Simulation summary

the gas-phase protolysis Sb(N(CH3)2)3 + CH3OH → Sb(N(CH3)2)2(CH3O) + HN(CH3)2 by ωB97X-D3(BJ) → r(Sb–O) for the bond formed in the first product 1.96 Å, first-product Mayer bond order for the newly created Sb–O bond 0.87, Hirshfeld charge q(Sb) in the first product 0.50 e, r_H–N (new bond in product 2) 1.01 Å, Mayer bond order of the new H-N bond in the second product 0.98